Calculated properties

LuCs₃Br₆ (Fm-3m), at 0.5 GPa
functional: r2SCAN
effective mass of electrons: 0.39 m0

In₄Y₃N₇ (C2/m), on the lattice of Y3Sc4N7
functional: PBE
effective mass of electrons: 0.19 m0

ZrGeO₄ (P4/nbm)
functional: SCAN
effective mass of electrons: 1.05 m0

2H-WSe₂
functional: GFN1-xTB (tight binding)
effective mass of electrons: 0.56 m0

BiLiO₃ (R-3c)
functional: PBEsol
effective mass of electrons: 0.54 m0

Sn2BiTaO6 (Pmm2)
functional: vdW-DF-C09
effective mass of electrons: 0.58 m0

MgSiAs₂O₈ (Amm2), -1% uniaxial strain along [010]
functional: PBEsol
effective mass of electrons: 0.40 m0

Zr₂BiLiSe₆ (Pmm2), at 1 GPa
functional: PBEsol
remark: doubtful
effective mass of electrons: 0.56 m0

BaK₂Si₄ (Ima2)
functional: PBE
effective mass of electrons: 0.75 m0

Ca2ScVO6 (I4/m)
functional: LDA
effective mass of electrons: 0.90 m0

AlBi₂ScO₆ (R3)
functional: PBEsol
effective mass of electrons: 0.56 m0

B-Nb₂O₅ (C2/c)
functional: GLLB-SC
effective mass of electrons: 1.57 m0
measured: Nb2O5 (phase not stated): electron mass = 3 m_e (density-of-states)